First-principles data

laitakarite (Bi4Se3) (space group R-3m), Fe substituting for Bi (3-fold site), 25% Fe by PBEsol+SOC (remark: doubtful: the moment doesn't fit the electron count, so bands are partly filled on this k-mesh) -> total magnetic moment per cell 2.624 μ_B, highest spin moment of any atom 2.689 μ_B, largest magnitude of the atomic orbital moment μ_L 0.189 μ_B
SnSi10C (space group Pm), neutral v_C defect, 48-atom cell by r2SCAN (remark: doubtful) -> total magnetic moment per cell 0.250 μ_B, highest spin moment of any atom 0.030 μ_B
V2AlF9 (space group P-3m1), Mn_V defect, 1 in 6 by r2SCAN+rVV10 -> total magnetic moment per cell 14 μ_B, highest spin moment of any atom 4.205 μ_B
zirconium germanate (space group I4_1/a), Ca_Zr defect, 1 in 4 by r2SCAN -> total magnetic moment per cell 2 μ_B, highest spin moment of any atom 0.229 μ_B
CdZn7S6Te2 (space group P3m1), I substituting for Te (site 1 of 2), 25% I by BLYP+U (remark: doubtful) -> total magnetic moment per cell 0.475 μ_B, highest spin moment of any atom 0.118 μ_B
CaMnF6 (space group Fm-3m), Ga_Mn defect, 1 in 4 by PBEsol (remark: doubtful: the moment doesn't fit the electron count, so bands are partly filled on this k-mesh) -> total magnetic moment per cell 8.244 μ_B, highest spin moment of any atom 2.439 μ_B
VS2N3Br2 (space group P-1), neutral S_N defect (site 2 of 3), 32-atom cell by HSE06+D3(BJ) -> total magnetic moment per cell 1 μ_B
monoclinic indium vanadate (space group C2/m), Cd_In defect (site 1 of 2), 1 in 4 by revTPSS -> total magnetic moment per cell 1.001 μ_B, highest spin moment of any atom 0.340 μ_B
Co3TeO6 (space group R3), Al substituting for Co (site 3 of 3), 1 in 12 by HSE12s (remark: not the ground state) -> total magnetic moment per cell 32.25 μ_B, highest spin moment of any atom 2.722 μ_B
RbLaMo2O8 (space group P4/nnc), neutral v_Mo defect, 24-atom cell by AM05 -> total magnetic moment per cell 2 μ_B, highest spin moment of any atom 0.300 μ_B
In4N3P (space group Pm), C_N defect (site 2 of 3), 1 in 12 by HSE06 (remark: doubtful) -> total magnetic moment per cell 0.000 μ_B, highest spin moment of any atom 0.000 μ_B
Y2MnS4 (space group Cmc21), neutral S vacancy (site 3 of 4), 28-atom cell by r2SCAN (remark: not the ground state) -> total magnetic moment per cell 18.1 μ_B, highest spin moment of any atom 4.451 μ_B
Pb2HfSnO6 (space group R3), Al_Pb defect (site 1 of 2), 1 in 6 by vdW-DF-cx -> total magnetic moment per cell 1 μ_B, highest spin moment of any atom 0.323 μ_B
Zn3AsCl3 (space group Pm), Ge_As defect, 1 in 4 by LDA (remark: doubtful) -> total magnetic moment per cell 0.328 μ_B, highest spin moment of any atom 0.112 μ_B
W3Se2Te4 (space group P-6m2), P_Te defect (site 1 of 2), 1 in 16 by r2SCAN+rVV10 (remark: doubtful: the moment doesn't fit the electron count, so bands are partly filled on this k-mesh) -> total magnetic moment per cell 0.625 μ_B, highest spin moment of any atom 0.091 μ_B
cadmium(II) iodide, Te_I defect in a sheet, 1 in 24 by LDA -> total magnetic moment per cell 1 μ_B, highest spin moment of any atom 0.434 μ_B
pyrite-type lead(IV) oxide (space group Pa-3), Ir_Pb defect, 1 in 8 by vdW-DF-C09 (remark: doubtful: the moment doesn't fit the electron count, so bands are partly filled on this k-mesh) -> total magnetic moment per cell 1.446 μ_B, highest spin moment of any atom 0.719 μ_B
Zn3S2Se (space group P-4m2), Bi_Se defect, 1 in 8 by r2SCAN (remark: doubtful) -> total magnetic moment per cell 0.333 μ_B, highest spin moment of any atom 0.083 μ_B
Rb2AgCoCl6 (space group Fm-3m), neutral v_Ag defect, 40-atom cell by DD-r2SCANH (remark: doubtful) -> total magnetic moment per cell 11 μ_B
Hf2SSe3 (space group P3m1), Nb_Hf defect (next to 3 S and 3 Se), 1 in 8 by rev-vdW-DF2 -> total magnetic moment per cell 0.999 μ_B, highest spin moment of any atom 0.533 μ_B
Sc2IrBiO8 (space group Cmmm), neutral Ir-on-Sc antisite, 24-atom cell by optB88-vdW (remark: not the ground state) -> total magnetic moment per cell 0.061 μ_B, highest spin moment of any atom 0.047 μ_B
Mn2Fe3Ga3 (space group Pmmm), neutral v_Fe defect (site 2 of 3), 32-atom cell by r2SCAN+rVV10 (remark: doubtful) -> total magnetic moment per cell 52.19 μ_B
Mg2CdZn2O5 (space group I-4m2), Au substituting for Mg, 1 in 10 by BEEF-vdW -> total magnetic moment per cell 1.002 μ_B, highest spin moment of any atom 0.254 μ_B
NaI3O8 (space group P-4), P_O defect (site 4 of 4), 6.25% P by r2SCAN -> total magnetic moment per cell 1 μ_B, highest spin moment of any atom 0.546 μ_B
copper metasilicate (space group Pmma), P_Si defect, 12.5% P by HSE06+D3(BJ) (remark: not the ground state) -> total magnetic moment per cell 7 μ_B, highest spin moment of any atom 0.738 μ_B
Fe2NiAl3 (space group P4/mmm), Pb substituting for Al (next to 6 Al and 8 Fe), 1 in 12 by PBEsol (remark: doubtful) -> total magnetic moment per cell 1.695 μ_B
Ga2S2Te (space group I4_1md), Cu_Ga defect, 1 in 16 by PBEsol (remark: doubtful: the moment doesn't fit the electron count, so bands are partly filled on this k-mesh) -> total magnetic moment per cell 1.006 μ_B, highest spin moment of any atom 0.213 μ_B
α-Sr2VO4, Y_Sr defect, 1 in 10 by HSE06 -> total magnetic moment per cell 6 μ_B, highest spin moment of any atom 1.447 μ_B
ZrTaCr2O8 (space group Cmmm), neutral Cr vacancy, 24-atom cell by HSE06 -> total magnetic moment per cell 4 μ_B, highest spin moment of any atom 2.157 μ_B
MnCrAlO4 spinel (space group Imma), neutral Cr_Al defect, 28-atom cell by r2SCAN+rVV10 -> total magnetic moment per cell 5 μ_B, highest spin moment of any atom 4.115 μ_B
Sn2CN2O (space group Pccn), Br substituting for O, 1 in 8 by r2SCAN -> total magnetic moment per cell 1 μ_B, highest spin moment of any atom 0.070 μ_B
Mg3Cd2ZnSe6 (space group P3m1), neutral v_Cd defect (site 2 of 2), 48-atom cell by mBEEF (remark: doubtful: the moment doesn't fit the electron count, so bands are partly filled on this k-mesh) -> total magnetic moment per cell 1.556 μ_B, highest spin moment of any atom 0.265 μ_B